Calculated properties

compound  symmetry  functional  remark  K/G  longitudinal wave velocity [km s⁻¹]  shear wave velocity [km s⁻¹]  average elastic wave velocity vm [km s⁻¹]  Debye temperature (ΘD) [K]  minimum lattice thermal conductivity κ_min [W m-1 K-1]
BaScZn4  P6/mmm, no. 191  r2SCAN meta-GGA  metallic, and in good metals electrons carry most of the heat  2.34  3.92  2.04  2.29  242  0.56
Cu4HoIn  F-43m, no. 216  r2SCAN meta-GGA  metallic, and in good metals electrons carry most of the heat  1.97  4.53  2.49  2.78  334  0.86